First-principles data

CaOF in C2/m by PBEsol -> low-frequency dielectric constant 9
Mg3TiRh4 in R-3m by LDA -> average volume per atom 14 Å3/atom
Sc3As2S in Immm by HISS -> DOS near EF (about ±0.2 eV) 0.217 states/eV per atom
Ge3C in R3m by PBEsol (remark: doubtful) -> c-axis unscreened plasma energy 1.365 eV
GeSi5C2 in Amm2, at 4.5 gigapascals by WC -> DOS near EF (about ±0.2 eV) 0.111 states/eV per atom
Mg2BN2Cl in C2/c by PBEsol -> low-frequency dielectric constant 9
Ti2YS in R3m, in the Ti2InS lattice by PBEsol -> lowest optical-branch frequency at the BZ center (negative for an imaginary mode) 80.25 cm-1
NaAlO2 in I-42d by AFQMC -> cohesion energy 5.399 eV atom⁻¹
Ti6Si2C in P-62m by r2SCAN -> DOS near EF (about ±0.2 eV) 0.362 states/eV per atom
ScSiSe3 in R-3 by HSE06+D3(BJ) -> electron effective mass m* 0.71 mₑ
Al4SnSiTe2 in I-4 by HSE06 -> computed band-gap energy 1.5 eV
B4AsSb3 in R3m by TASK -> computed band-gap energy 1.0 eV
RuPtCuAl3 in I4/mmm by TM -> formation energy -0.7 eV atom⁻¹
Rh6As3P in Fmm2 by PET-MAD-S 1.6 (machine-learned potential) -> GH 36.66 GPa, aggregate Young's modulus Y (VRH) 103.3 GPa, maximum phonon frequency at Γ (simulation cell) 407.2 cm-1, VRH Poisson's ratio 0.409, polycrystalline longitudinal sound velocity 4.968 km s⁻¹, isotropic aggregate VS 1.953 km s⁻¹
InGaS3 in Cmc2_1, biaxial ε∥ = -1.5%, (010) plane by HSE06+D3 (remark: doubtful: the cell isn't fully relaxed; without LO-TO splitting) -> highest Γ-point phonon frequency 407 cm-1
MgCdHgSe3 in Cm by LDA -> formation energy -0.6 eV atom⁻¹